Calculated properties

hexagonal LaH₃O₃, neutral Hᵢ, 28-atom cell; GGA-PBEsol; net μ_spin per cell 1 μ_B; maximum local spin moment 0.030 μ_B
orthorhombic WRh₂Co [Ama2], neutral Co_W, 32-atom cell; GGA-PBEsol (remark: doubtful); net μ_spin per cell 9.322 μ_B
tetragonal MnPd₁₄Au [P4/mmm], Cd_Pd (site 3 of 5), 1 in 28; r2SCAN meta-GGA (remark: doubtful); net μ_spin per cell 16.11 μ_B
orthorhombic MgV₂O₅ [Cmcm], Cd_V, 8.33% Cd; GGA-PBEsol; net μ_spin per cell 9 μ_B; maximum local spin moment 0.720 μ_B
cubic Ba₂ZrPdO₆ [Fm3̄m], neutral V_Zr, 40-atom cell; DFT-LDA; net μ_spin per cell 4.004 μ_B; maximum local spin moment 0.360 μ_B
ZrMo2VS8 [Imm2], W substituting for Mo, 1 in 4; HSE06+D3(BJ); net μ_spin per cell 2.2 μ_B; maximum local spin moment 1.101 μ_B
tetragonal ordered Mg₀.₅Cd₀.₂₅Hg₀.₂₅Se [I4̄2m], Au_Hg, 1 in 4; BLYP+D3 (remark: doubtful); net μ_spin per cell 0.333 μ_B; maximum local spin moment 0.090 μ_B
monoclinic NaH₄AsO₅ [P2₁/m], Sn_As, 1 in 4; vdW-DF-cx; net μ_spin per cell 1 μ_B; maximum local spin moment 0.678 μ_B
trigonal Ti₂Sn₃S₆Se₄ [P3m1], neutral V_S (site 2 of 6), 45-atom cell; HSE06+D3(BJ) (remark: doubtful); net μ_spin per cell 2 μ_B
monoclinic ScAuOSe [P2₁], neutral V_Sc (site 2 of 2), 32-atom cell; r2SCAN meta-GGA (remark: doubtful); net μ_spin per cell 0.333 μ_B; maximum local spin moment 0.078 μ_B
Mg2ScNbO6 [R3], Sn substituting for Nb, 1 in 4; r2SCAN meta-GGA; net μ_spin per cell 1 μ_B; maximum local spin moment 0.115 μ_B
rhombohedral ScCuO₂, Pb_Sc, 1 in 13; r2SCAN meta-GGA; net μ_spin per cell 1 μ_B; maximum local spin moment 0.141 μ_B
monoclinic YNbO₄, C_O (4-fold site), 1 in 16; r2SCAN+rVV10; net μ_spin per cell 2 μ_B; maximum local spin moment 1.053 μ_B
Sr3BSbO3 [P63/mmc], Se substituting for Sb, 1 in 6; r2SCAN meta-GGA; net μ_spin per cell 0.909 μ_B; maximum local spin moment 0.020 μ_B
L12 AuCu₃, Fe_Au, 1 in 8; r2SCAN meta-GGA (remark: doubtful); net μ_spin per cell 2.866 μ_B
diamond cubic Si [Fd-3m], Cd substituting for Si, 1 in 54; AM05 (remark: doubtful: the moment doesn't fit the electron count, so bands are partly filled on this k-mesh); net μ_spin per cell 0.749 μ_B; maximum local spin moment 0.058 μ_B
epsilon-InSe [P6̄m2], Sn_Se (site 1 of 2), 1 in 16; r2SCAN+rVV10 (remark: doubtful: the moment doesn't fit the electron count, so bands are partly filled on this k-mesh); net μ_spin per cell 1.778 μ_B; maximum local spin moment 0.435 μ_B
monoclinic Li₄Sr₃Ge₂N₆ [C2/m], neutral V_Ge, 45-atom cell; r2SCAN+D3(BJ)-ATM; net μ_spin per cell 3.965 μ_B; maximum local spin moment 0.831 μ_B
cubic WO₃ [Pm3̄m], Re_W, 11.1% Re; r2SCAN meta-GGA (remark: doubtful); net μ_spin per cell 0.332 μ_B; maximum local spin moment 0.052 μ_B
trigonal Zr₆MnS₂ [P31m], neutral Mn_S, 27-atom cell; r2SCAN meta-GGA (remark: doubtful); net μ_spin per cell 7.839 μ_B
B3 MgSe, Re_Mg, 1 in 27; BLYP; net μ_spin per cell 0.998 μ_B; maximum local spin moment 0.570 μ_B
monoclinic ordered MoSe₀.₅Te₁.₅ [P2/m], P_Se, 1 in 4; r2SCAN+rVV10 (remark: doubtful: the moment doesn't fit the electron count, so bands are partly filled on this k-mesh); net μ_spin per cell 0.555 μ_B; maximum local spin moment 0.094 μ_B
FeIr3 [P4/mmm], Pb substituting for Ir (site 2 of 2), 1 in 24; r2SCAN meta-GGA (remark: doubtful); net μ_spin per cell 0.322 μ_B
triclinic MnBiAsO₅ [P1̄], Ni_Mn, 1 in 4; GGA-PBEsol; net μ_spin per cell 3 μ_B; maximum local spin moment 4.150 μ_B
trigonal ordered AlP₀.₂₅As₀.₇₅ [P3m1], Si_As (site 2 of 3), 1 in 12; WC (remark: doubtful: the moment doesn't fit the electron count, so bands are partly filled on this k-mesh); net μ_spin per cell 0.505 μ_B; maximum local spin moment 0.071 μ_B
trigonal ordered In₀.₂₅Ga₀.₇₅Te₀.₂₅Se₀.₇₅ [P3m1], neutral In_Te, 32-atom cell; rVV10 (remark: doubtful: the moment doesn't fit the electron count, so bands are partly filled on this k-mesh); net μ_spin per cell 0.556 μ_B; maximum local spin moment 0.062 μ_B
rhombohedral Mg₃MoO₆ [R3], Au_Mg (site 2 of 3), 8.33% Au; GGA-PBEsol; net μ_spin per cell 1 μ_B; maximum local spin moment 0.402 μ_B
orthorhombic CsSnF₃ [Pnma], neutral V_F (site 1 of 3), 40-atom cell; r2SCAN meta-GGA; net μ_spin per cell 1 μ_B; maximum local spin moment 0.048 μ_B
ZnIn₂Se₄, Cu_Zn in a sheet, 1 in 4; WC (remark: doubtful: the moment doesn't fit the electron count, so bands are partly filled on this k-mesh); net μ_spin per cell 0.725 μ_B; maximum local spin moment 0.188 μ_B
Rb4AuBr3 [Cmmm], neutral Rb interstitial, 32-atom cell; r2SCAN meta-GGA; net μ_spin per cell 1 μ_B; maximum local spin moment 0.043 μ_B
zinc-blende BeS [F-43m], Sb substituting for Be, 1 in 16; GGA-PBEsol (remark: doubtful: the moment doesn't fit the electron count, so bands are partly filled on this k-mesh); net μ_spin per cell 0.778 μ_B; maximum local spin moment 0.110 μ_B
LuScHfO5 [Cmc21], V substituting for Hf, 1 in 4; r2SCAN meta-GGA; net μ_spin per cell 1 μ_B; maximum local spin moment 0.821 μ_B